First-principles data

| Formula | System | Method | Remark | Result |
|---|---|---|---|---|
| wurtzite GaN | Ga<sub>N</sub> defect, charge +2, spin 1, about C3v symmetry, nucleus: N with 4 Ga at 1.92 to 1.96 Å, 3.3 Å from the atom with the most spin, mean of 3 alike | PBEsol on HSE06 geometries | - | isotropic ¹⁴N hyperfine coupling a 3.33 MHz; axial ¹⁴N hyperfine coupling b (A∥ = a + 2b) 1.00 MHz; quadrupole coupling eQVzz/h of ¹⁴N -0.45 MHz; net spin on the atom (in its Voronoi cell) 0.037 electrons |
| beta-Si<sub>3</sub>N<sub>4</sub> | (B<sub>Si</sub> + V<sub>N</sub>) complex, charge -1, spin 1/2, on the N site with 3 Si at a mean 1.73 Å, about Cs symmetry, nucleus: N with 3 Si at 1.71 to 1.80 Å, 1.8 Å from the atom with the most spin, mean of 2 alike | HSE06 | this charge is never the stable one | isotropic ¹⁴N hyperfine coupling a 22.8 MHz; axial ¹⁴N hyperfine coupling b (A∥ = a + 2b) 1.37 MHz; quadrupole coupling eQVzz/h of ¹⁴N -2.25 MHz; field-gradient asymmetry η 0.13; net spin on the atom (in its Voronoi cell) 0.035 electrons; net s spin on the atom (in its PAW sphere) 0.007 electrons |
| 2H-AlN | C<sub>i</sub> defect, charge 0, spin 1, about Cs symmetry, nucleus: N with 1 C at 1.31 Å and 2 Al at 1.81 to 1.86 Å, 1.31 Å from the atom with the most spin | r²SCAN on HSE06 geometries | the ground state is unsure; in a test radical the isotropic part was over 25% off the all-electron value | isotropic ¹⁴N hyperfine coupling a 16.6 MHz; axial ¹⁴N hyperfine coupling b (A∥ = a + 2b) 9.24 MHz |